Calculated properties

Task: estimate the HSE result for neutral hydrogen in an interstitial position in Pt4Y2Ge3Si [#115] (30-atom supercell, elemental reference states) (remark: doubtful: it includes the strain energy of another functional's geometry).
Answer: defect formation energy 0.24 eV